We ran r2SCAN+rVV10 on cubic RbAg3ZrSe4 (P-43m) and found that its cell volume per atom is 30.8 Å^3/atom.
When triclinic CaNbF6 (P-1) is calculated with HSE06, the calculated energy band gap is 2.24 eV.
When triclinic MnVF6 (P-1) is calculated with r2SCAN+U, the E_above_hull is 0.0 meV per atom and the density is 3.44 g/cm^3.
When CdSnBi2 (Fm-3m) is calculated with r2SCAN+rVV10, the unscreened Drude plasma energy is 8.01 eV, the lowest-energy plasmon is 11.56 eV, the plasmonic quality factor −ε1/ε2 at 633 nm is 0.18, the solar absorptance at zero transmittance is 22 %, the light transmittance τv of a 10 nm layer is 8 % and the avg. Im ε_inter for λ from 800 to 2500 nm is 47.
We ran r2SCAN+rVV10 on tetragonal RaMnBi2 (I4/mmm) and found that its principal EFG component Vzz at the Ra site is -4.29 ×10²¹ V/m², its asymmetry parameter η of the Ra EFG tensor is 0.00, its principal EFG component Vzz at the Mn site is 1.08 ×10²¹ V/m², its asymmetry parameter η of the Mn EFG tensor is 0.00, its Mn quadrupolar coupling constant CQ (absolute value) is 8.60 MHz and its highest pure quadrupole resonance frequency of manganese is 2.58 MHz.
We ran r²SCAN on Heusler Ni2TaAl and found that its plasma frequency ωp is 4.17 eV, its Fermi velocity vF (rms) is 4.14 ×10⁵ m/s and its bulk resistivity × electron mean free path is 12.0 ×10⁻¹⁶ Ω m².
When rhombohedral BaMgPtAl (R3m) is calculated with r²SCAN, the R(450 nm) is 30 %, the R(550 nm) is 58 %, the R(633 nm) is 63 % and the R(650 nm) is 63 %.
We ran r²SCAN on tetragonal TiTa2W3 (P4/mmm) (remark: metallic, and in good metals electrons carry most of the heat) and found that its κe (Wiedemann–Franz, 300 K) is 53 W/(m K), its B/G ratio is 3.67, its longitudinal wave velocity is 4.46 km s⁻¹, its shear wave velocity is 1.99 km s⁻¹, its average elastic wave velocity vm is 2.25 km s⁻¹, its ΘD is 263 K and its κph,min is 0.72 W/(m K).
We ran r2SCAN shifted to the HSE06 gap on tetragonal Sr3CaMn2O5S2 (I-4m2) and found that its static index of refraction (electronic only) is 2.07, its ε∞ is 4.30, its real refractive index (589 nm) is 2.14, its static electronic birefringence is 0.004, its 589 nm birefringence is 0.008 and its V-number is 21.
When rhombohedral Ga2Al5 (R-3m) is calculated with r²SCAN, the real dielectric function ε1(633 nm) is -64 and the ε″(633 nm) is 7.5.
We ran r2SCAN+rVV10 on orthorhombic RbAgPuSe3 (Cmcm) and found that its dNN(Ag–Se) is 2.58 Å, its dNN(Pu–Se) is 2.86 Å and its dNN(Rb–Se) is 3.42 Å.
We ran r²SCAN on cubic MgRhPdGe (F-43m) and found that its formation energy from the elements is -0.53 eV/atom.